formula & symmetry & system & functional & remark & ionization energy [eV] \\
\hline
CsRbIn$_{2}$O$_{2}$ (010) & #8 & 7.1 Å film & LDA & doubtful: the cells may differ in a second way, such as a distortion that only some of them made, so their differences needn't come from the stated change & 3.4 \\
Rb2Au2SeTe & Amm2 & (010) surface, 7.0 Å film & SG4 & doubtful: the cells may differ in a second way, such as a distortion that only some of them made, so their differences needn't come from the stated change & 4.4 \\
Sr$_{2}$Zn$_{3}$O$_{5}$ (010) & #71 & 4.2 Å film & vdW-DF3-opt1 & - & 5.1 \\
ZnHfN$_{2}$ (11$\bar{2}$0) & #156 & 9.7 Å film & HSE12 & - & 5.0 \\